Calculated properties

orthorhombic germanium monoselenide ([010] axis strained by +1.5%, remaining dimensions unchanged) was studied in r2SCAN+rVV10, where its mean nearest-neighbor separation equals 2.553 Å, its minimum distance from Se to its nearest neighbors equals 2.553 Å and its maximum first-shell Se–neighbour separation r_max equals 2.577 Å.

Within DFT (PBEsol), Co3NiPtRu5 (space group P4mm) (with the lattice vectors of Fe5Co3PtNi) is found to have a mean nearest-neighbor separation of 2.449 Å and an average Ru-site bond length (first coordination sphere) of 2.578 Å.

La2P2Pt (space group P63/mmc) (with the lattice vectors of La2PtAs2) was studied in DFT (r2SCAN), where its mean nearest-neighbor separation equals 2.871 Å and its average P-site bond length (first coordination sphere) equals 2.909 Å.

Within hybrid DFT (HSE06), M'-YTaO4 (space group P2/c) (+3.6% shear strain between [010] and [001]) is found to have a mean nearest-neighbor separation of 1.970 Å, a minimum distance from Ta to its nearest neighbors of 1.863 Å and a maximum first-shell Ta–neighbour separation r_max of 2.212 Å.

AgGa2Pd (space group P4/mmm) (with the lattice vectors of PdCuGa2) was studied in DFT (r2SCAN), where its mean nearest-neighbor separation equals 2.616 Å and its average Ag-site bond length (14 nearest neighbors) equals 2.829 Å.

Within DFT (PBEsol), CrS2Sn (space group R-3m) (UUD spin structure) is found to have a mean nearest-neighbor separation of 2.446 Å.

Within DFT (PBEsol), INiO6Rb (space group P312) (with the lattice vectors of KNiO6I) is found to have a mean nearest-neighbor separation of 1.965 Å and an average Rb-site bond length (6 nearest neighbors) of 2.716 Å.

Within DFT (r2SCAN), Ag3Nb (space group P4/nmm) ([001] axis strained by -1.5%, remaining dimensions unchanged) is found to have a mean nearest-neighbor separation of 2.829 Å, a minimum distance from Nb to its nearest neighbors of 2.829 Å and a maximum first-shell Nb–neighbour separation r_max of 3.014 Å.

Within r2SCAN+D3(BJ), 4Hc-tantalum(IV) selenide (applied [11-20]–[0001] shear of +2.25%) is found to have a mean nearest-neighbor separation of 2.591 Å, a minimum distance from Se to its nearest neighbors of 2.589 Å and a maximum first-shell Se–neighbour separation r_max of 2.598 Å.

TaNO (space group C2/m) (+0.75% shear strain between [100] and [010]) was studied in DFT (r2SCAN), where its mean nearest-neighbor separation equals 1.947 Å, its minimum distance from O to its nearest neighbors equals 1.915 Å and its maximum first-shell O–neighbour separation r_max equals 1.979 Å.

ordered Li4Sn0.5Ge0.5O4 (space group Amm2) (applied [010]–[001] shear of +4.5%) was studied in DFT (r2SCAN), where its mean nearest-neighbor separation equals 1.879 Å, its minimum distance from Ge to its nearest neighbors equals 1.768 Å and its maximum first-shell Ge–neighbour separation r_max equals 1.783 Å.

Within DFT (r2SCAN), B4V3 (space group Immm) (applied [001]–[010] shear of +1.5%) is found to have a mean nearest-neighbor separation of 1.948 Å, a minimum distance from V to its nearest neighbors of 2.197 Å and a maximum first-shell V–neighbour separation r_max of 2.366 Å.